Calculated properties

| formula | system | method | remark | result |
|---|---|---|---|---|
| B at the Σ5 (001) twist GB in bcc Mo | 1 solute atom per 0.99 nm² | r²SCAN | this method missed its lab check | segregation energy from an interstitial site in bulk Mo (negative if bound) (most stable site) -3.45 eV |
| N at the coincidence interface of Mo(110) with N-terminated wurtzite AlN(000-1) | minimum-energy interstitial site, 1 solute atom/0.84 nm², supercell matching 6:5 surface cells, rotation θ = 19.5°, ε(AlN) = 1.4%, -0.6% | r²SCAN | not checked against measurements; an idealized interface, with no sites tried inside the AlN | segregation energy from an interstitial site in bulk Mo (negative if bound) -1.62 eV |
| N at the coincidence interface of Mo(110) with bcc Ta(110) | one solute atom per 0.63 nm², matched at 9:8 surface cells, rotated by 19.5°, Ta strained by 1.1% and 1.1% | r²SCAN | not checked against measurements; an idealized interface, with no sites tried inside the Ta; an atom of the conductor has entered the other material | segregation energy from an interstitial site in bulk Mo (negative if bound) (most stable site) -2.20 eV |